Compound & Symmetry & Functional & Relaxed volume (MLIP only) [Å3/atom] & MLIP formation energy of the MLIP-relaxed structure [eV per atom] & Energy relative to competing phases after MLIP-only relaxation [meV per atom] \\
\hline
LiHgVO$_4$ (lithium mercury vanadium oxide) & I2$_1$2$_1$2$_1$ & a learned potential, which relaxed it where DFT didn't & 12.67 & -1.848 & 46 \\
intermetallic Eu$_2$Ni$_3$Ir & P6$_3$/mmc & the learned potential PET-OMATPES, at its own relaxed structure and not DFT's & 16.44 & -0.285 & 5 \\
Li2V8O5N5 & P-6m2 & the learned potential PET-OMATPES, at its own relaxed structure and not DFT's & 8.39 & -1.882 & 34 \\
Zr4Fe3Ge4 & Pm & a learned potential, which relaxed it where DFT didn't & 16.71 & -0.562 & 106 \\
RbAuTiTe$_3$ (rubidium gold titanium telluride) & P2$_1$/m & the learned potential PET-MAD, at its own relaxed structure and not DFT's & 30.78 & -0.805 & 17 \\
Li$_2$MgO$_2$ (lithium magnesium oxide) & Fdd2 & a learned potential, which relaxed it where DFT didn't & 9.80 & -2.385 & 120 \\
Rb$_4$CdAs$_2$ (rubidium cadmium arsenide) & Pnma & a learned potential, which relaxed it where DFT didn't & 38.12 & -0.430 & 28 \\
NiTcO$_3$ (nickel technetium oxide) & R3c & a learned potential, which relaxed it where DFT didn't & 10.30 & -1.351 & 68 \\
TlAgBaS$_2$ (thallium silver barium sulfide) & P-3m1 & a learned potential, which relaxed it where DFT didn't & 27.30 & -1.096 & 27 \\
Na$_3$Bi$_5$O$_{12}$ (sodium bismuth oxide) & Pm & the learned potential PET-MAD, at its own relaxed structure and not DFT's & 13.93 & -1.242 & 40 \\
LaBC$_2$N$_2$ & R-3m & a learned potential, which relaxed it where DFT didn't & 12.12 & -0.190 & 801 \\
KNaO (potassium sodium oxide) & C2/m & a learned potential, which relaxed it where DFT didn't & 17.79 & -1.258 & 53 \\
intermetallic PdCuSn & P6$_3$/mmc & a learned potential, which relaxed it where DFT didn't & 15.91 & -0.315 & 86 \\
TaNF & Pmmn & the learned potential PET-MAD, at its own relaxed structure and not DFT's & 13.12 & -2.033 & 139 \\
LiMn$_2$FeF$_8$ (lithium manganese iron fluoride) & P2 & the learned potential PET-OMATPES, at its own relaxed structure and not DFT's & 11.60 & -2.872 & 5 \\
Zr2Be2S & P-6m2 & a learned potential, which relaxed it where DFT didn't & 14.98 & -0.891 & -15 \\
Rb$_2$OsNbO$_6$ (rubidium osmium niobium oxide) & P6$_3$mc & a learned potential, which relaxed it where DFT didn't & 14.28 & -1.978 & 39 \\
CsRbO & F-43m & a learned potential, which relaxed it where DFT didn't & 27.40 & -1.100 & 34 \\
intermetallic KMgPd$_2$Zn$_2$ & Cmmm & a learned potential, which relaxed it where DFT didn't & 19.87 & -0.333 & 175 \\
Na$_3$InCl$_6$ (sodium indium chloride) & Cmcm & the learned potential PET-MAD, at its own relaxed structure and not DFT's & 26.67 & -1.817 & 16 \\
Cu$_2$HgC$_4$N$_4$ & P-1 & a learned potential, which relaxed it where DFT didn't & 16.95 & 0.472 & 488 \\
NaLiP$_2$O$_6$ & P1 & a learned potential, which relaxed it where DFT didn't & 13.51 & -2.522 & 38 \\
Li$_4$SnO$_4$ (lithium tin oxide) & C2/m & the learned potential PET-MAD, at its own relaxed structure and not DFT's & 10.35 & -2.022 & 29 \\
Ti$_3$Fe$_4$Ge$_4$ (titanium iron germanide) & Immm & a learned potential, which relaxed it where DFT didn't & 14.10 & -0.332 & 96 \\
Cu$_3$MoO$_6$ (copper molybdenum oxide) & P1 & a learned potential, which relaxed it where DFT didn't & 10.76 & -1.173 & 90 \\
LuMnP (lutetium manganese phosphide) & Pnma & a learned potential, which relaxed it where DFT didn't & 16.18 & -0.999 & 192 \\
NaO$_4$H$_7$ & Cm & a learned potential, which relaxed it where DFT didn't & 7.63 & -1.214 & 27 \\
Sr$_2$Ti$_3$Si$_2$O$_{12}$ & P1 & a learned potential, which relaxed it where DFT didn't & 12.46 & -3.265 & 97 \\
CsIn$_4$Cl$_5$ (cesium indium chloride) & C2 & the learned potential PET-MAD, at its own relaxed structure and not DFT's & 33.64 & -1.202 & 64 \\
LiSrGaH$_6$ (lithium strontium gallium hydride) & F-43m & the learned potential PET-MAD, at its own relaxed structure and not DFT's & 11.29 & -0.260 & 109 \\
NaRh2H7 & Cmmm & the learned potential PET-MAD, at its own relaxed structure and not DFT's & 7.91 & -0.101 & 58 \\
AgNO3 & Pnma & the learned potential PET-MAD, at its own relaxed structure and not DFT's & 12.96 & -0.271 & 25 \\